First-principles data

crystal & symmetry & case & theory & remark & isotropic part of the ²⁹Si hyperfine tensor [MHz] & anisotropic ²⁹Si hyperfine constant b (A∥ = a + 2b) [MHz] \\
\hline
diamond cubic elemental silicon & Fd-3m & C_{Si}–N_{Si} complex, charge 0, spin 1/2, about C3v symmetry, nucleus: Si with 4 Si at 2.35 to 2.36 Å, 5.54 Å from the atom with the most spin, mean of 3 alike & DD-PBE0 on HSE06 geometries & sensitive to the k-mesh; rough, as it's sensitive to the k-mesh; the isotropic part lacks core polarization & -5.22 & -1.73 \\
4H-SiC & P63mc & interstitial C, 4H polytype, charge 0, spin 1, about Cs symmetry, nucleus: Si with 4 C at 1.78 to 1.88 Å, 2.56 Å from the atom with the most spin & PBEsol on HSE06 geometries & the isotropic part lacks core polarization & -51.2 & -3.38 \\